DFT results

r2SCAN gives CoIr₂ [Pnma] an intraband plasma frequency of 2.74 eV, an RMS Fermi velocity of 1.94 ×10⁵ m/s, a ρ0 × λ of 14.0 ×10⁻¹⁶ Ω m², a minimum plasma frequency of 2.46 eV, a max. plasma freq. of 3.10 eV and a figure of merit ρλ along the optimal transport axis of 11.3 ×10⁻¹⁶ Ω m².
r2SCAN gives Ca₈AgAu₂ [Cm] an intraband plasma frequency of 2.51 eV, an RMS Fermi velocity of 3.17 ×10⁵ m/s, a ρ0 × λ of 27.4 ×10⁻¹⁶ Ω m², a minimum plasma frequency of 2.35 eV, a max. plasma freq. of 2.67 eV and a figure of merit ρλ along the optimal transport axis of 24.9 ×10⁻¹⁶ Ω m².
r2SCAN gives Ba₃AuIn₂ [C2/c] an intraband plasma frequency of 1.72 eV, an RMS Fermi velocity of 2.67 ×10⁵ m/s, a ρ0 × λ of 47.6 ×10⁻¹⁶ Ω m², a minimum plasma frequency of 1.21 eV, a max. plasma freq. of 2.25 eV and a figure of merit ρλ along the optimal transport axis of 29.9 ×10⁻¹⁶ Ω m².
r2SCAN predicts that YMgZr₂N [P4/mmm] has an intraband plasma frequency of 3.78 eV, an RMS Fermi velocity of 4.71 ×10⁵ m/s, a ρ0 × λ of 16.5 ×10⁻¹⁶ Ω m², a minimum plasma frequency of 3.72 eV, a max. plasma freq. of 3.90 eV and a figure of merit ρλ along the optimal transport axis of 15.8 ×10⁻¹⁶ Ω m².